Computed values

At the hybrid DFT (HSE06) level, La on Zr's site next to interstitial H in monoclinic ZrO2 (P21/c) (in its lowest form at each charge) (remark: not checked against measurements) shows a minimum principal component of the elastic dipole tensor for q = 0 (positive = expansive) of 18.7 eV, a median of the three elastic dipole tensor eigenvalues for the defect with charge 0 (positive when the crystal tends to expand) of 22.2 eV and a largest principal value of the elastic dipole tensor in charge state 0 (positive for lattice expansion) of 24.4 eV.

At the DD-r²SCAN level, a defect pair of a La-on-Al substitution and a Mg-on-Al substitution in sapphire (alumina) (most stable geometry for each charge state) (remark: not checked against measurements) shows a minimum eigenvalue of the elastic dipole tensor P(q = -1), electron chemical potential at the VBM (positive for a defect that expands the host) of 19.1 eV, a middle of the three eigenvalues of the elastic dipole P, charge state q = -1, Fermi level pinned at the VBM, P > 0 for expansion of 46.8 eV and a P_max(q = -1, EF = E_VBM), largest eigenvalue of the elastic dipole tensor (positive = expansion) of 49.2 eV.